First-principles data

[AM05+U] Hg5Se2Te3 (I-4m2): minimum optical phonon frequency ω_min at the Γ point (imaginary modes negative) = 19.19 cm^-1
[PBE] cubic RbCdCl₃: minimum optical phonon frequency ω_min at the Γ point (imaginary modes negative) = 37.10 cm^-1
[PBE] Au₂ScGaSe₄ (#164): minimum optical phonon frequency ω_min at the Γ point (imaginary modes negative) = 12.59 cm^-1
[PBEsol] B2 AlPd (Pm-3m), +1.6% uniaxial strain along [110], other dimensions held: minimum optical phonon frequency ω_min at the Γ point (imaginary modes negative) = 218.8 cm^-1
[r2SCAN] PtSe₂, atomically thin sheet, +1% in-plane uniaxial strain perpendicular to the shortest lattice vector: minimum optical phonon frequency ω_min at the Γ point (imaginary modes negative) = 176.6 cm^-1
[SevenNet-0 (machine-learned potential)] CdIn₂ (#225): minimum optical phonon frequency ω_min at the Γ point (imaginary modes negative) = 72.06 cm^-1
[LDA] anatase-type SnO₂, under uniaxial strain of +1% in the [001] direction: minimum optical phonon frequency ω_min at the Γ point (imaginary modes negative) = 148.1 cm^-1, ⟨ε_∞⟩ = 4.085 [experimental value: unstrained SnO2 (P42/mnm): electronic permittivity = 4.1 (approximate value)]
[PET-OMat-S (machine-learned potential)] Li₂SnWO₆ (#146): minimum optical phonon frequency ω_min at the Γ point (imaginary modes negative) = 140.0 cm^-1
[PBE] cubic BaZrO₃ (#221): minimum optical phonon frequency ω_min at the Γ point (imaginary modes negative) = 84.70 cm^-1, ⟨ε_∞⟩ = 4.869, static refractive index n(0) averaged over directions = 2.207, Δn (n_e − n_o) = 0.000 [experimental value: electronic permittivity = 4]
[WC] wurtzite AlSb: minimum optical phonon frequency ω_min at the Γ point (imaginary modes negative) = 44.15 cm^-1
[MACE-MPA-0 (machine-learned potential)] ordered Cd₀.₇₅Zn₀.₂₅Se (#8): minimum optical phonon frequency ω_min at the Γ point (imaginary modes negative) = 34.09 cm^-1
[PET-OMAD-S (machine-learned potential)] Mg₂GePBr₃ (#123): minimum optical phonon frequency ω_min at the Γ point (imaginary modes negative) = -96.66 cm^-1
[PBEsol] Ruddlesden-Popper Ba2SnO4 (I4/mmm), -1.5% biaxial strain in the (001) plane: minimum optical phonon frequency ω_min at the Γ point (imaginary modes negative) = 94.34 cm^-1
[PET-OMat-S (machine-learned potential)] Co₂NiAl (#47): minimum optical phonon frequency ω_min at the Γ point (imaginary modes negative) = 201.0 cm^-1
[PET-MAD-S 1.6 (machine-learned potential)] Pb₂SnCd₂Te₅ (#160): minimum optical phonon frequency ω_min at the Γ point (imaginary modes negative) = 26.56 cm^-1
[PET-OMat-S (machine-learned potential)] WTi₂SiO₈ (#6): minimum optical phonon frequency ω_min at the Γ point (imaginary modes negative) = 82.85 cm^-1
[PET-OMat-S (machine-learned potential)] In₇P₄As₃ (#160): minimum optical phonon frequency ω_min at the Γ point (imaginary modes negative) = 27.25 cm^-1
[PBE] MoSiAs (#129): minimum optical phonon frequency ω_min at the Γ point (imaginary modes negative) = 123.2 cm^-1
[MACE-MPA-0 (machine-learned potential)] Al₈C₃Si₃ (#8): minimum optical phonon frequency ω_min at the Γ point (imaginary modes negative) = 84.19 cm^-1
[PET-MAD-S 1.6 (machine-learned potential)] VMoC₂ (#123): minimum optical phonon frequency ω_min at the Γ point (imaginary modes negative) = -123.7 cm^-1
[PET-OMAD-S+D3(BJ) (machine-learned potential)] B₄N₃P (#44): minimum optical phonon frequency ω_min at the Γ point (imaginary modes negative) = -188.8 cm^-1
[PET-MAD-S 1.6 (machine-learned potential)] ordered Sn₀.₂₅Ge₀.₇₅S (#12): minimum optical phonon frequency ω_min at the Γ point (imaginary modes negative) = -101.9 cm^-1
[EAM (force field)] ordered W₀.₇₅Mo₀.₂₅Fe₂ (#156): minimum optical phonon frequency ω_min at the Γ point (imaginary modes negative) = 91.06 cm^-1
[PET-OMat-S (machine-learned potential)] RbO₄Cl (#216): minimum optical phonon frequency ω_min at the Γ point (imaginary modes negative) = -42.71 cm^-1